Computed values

formula, symmetry, case, theory, remark, density of states within about 0.4 eV of the Fermi level [states/eV per atom]
RbBi2, Fd-3m, -, r2SCAN, "doubtful: the k-mesh, or the interpolation on it, may be too coarse", 0.283
HfZrTi₂Si₈, Pmm2, -, HSE06, -, 0.214
Mg7In, Fm-3m, "Ga substituting for In, 1 in 8", r2SCAN, doubtful, 0.373
Sc₂Zr₃N₄, P3̄m1, "Bi_Sc defect, site fraction 1/8", HSE06, -, 0.245
GeSi13C2, Cm, "P substituting for Si (site 1 of 10), 1 in 26", r2SCAN, -, 0.114
Ti₅W₃C₄, R3m, "vanadium substitutional on tungsten (site 3 of 3), site fraction 1/12", PBEsol, -, 0.685
YRuIrB₂, I4̄m2, "Pt_Ru defect, site fraction 1/5", PBEsol, -, 0.321
purple plague (AuAl₂), -, -, rSCAN, -, 0.288
L12 TaCo₃, -, "Sb_Ta defect, 12.5% Sb doping", PBEsol, -, 1.128
Chevrel phase Mo₆CdS₈, -, "O_S defect (next to 1 Cd and 3 Mo), site fraction 1/16", PBEsol, -, 0.506
MgTiIrRh, F4̄3m, "Va_Ir× defect, supercell size: 32 atoms", PBEsol, -, 0.349
NbMo₂CrN₄, P3m1, "Sb_Nb defect, site fraction 1/4", GAM, -, 0.517
Zr₆AgIn, Pm3̄, "Va_Zr× defect, supercell size: 32 atoms", PBEsol, -, 1.053
Zn13Al2, R-3m, "neutral Al interstitial, 30-atom cell", r2SCAN, -, 0.225
Hf₅Te₈, C2/m, -, PBEsol, -, 0.455
YPdSn, P31m, "Pd_Y× defect, supercell size: 27 atoms", r2SCAN, -, 0.473